With r2SCAN-D4//ωB97X-D3(BJ), we obtain for the gas-phase dissociative ionization e⁻ + ZnCl(dmae) → Zn(dmae) + Cl⁺ + 2 e⁻ (dmae: 2-dimethylaminoethoxo) (remark: not checked against measurements) a thermochemical threshold at 0 K of 17.69 eV.
Calculations on CaAg2Ge2 [I4/mmm] with r²SCAN (remark: not checked against measurements) yield an a-axis Drude plasma energy squared of 24.4 eV² and a c-axis Drude plasma energy squared of 38.9 eV².
Calculations on the polar Pca2₁ phase of HfO2 with 6.25 cat.% Ce ((111) film, ε_xx = ε_yy = 0%, single SQS cell (Hf30Ce2O64)) with PBEsol (remark: not checked against measurements) yield a unit-cell dimension a of 5.244 Å, a unit-cell parameter b of 5.050 Å and a lattice constant c of 5.074 Å.
With r2SCAN+rVV10 on rescaled rev-vdW-DF2 geometries, we obtain for Br in place of one Al atom 4.0 Å below the Al-terminated Al3Ta(110) surface (remark: the same calculation in rev-vdW-DF2 missed its lab check on pure metals) a reaction energy for substituting Br for Al, consuming HBr(g) and yielding ½ H2(g) and Al(s) of 4.33 eV.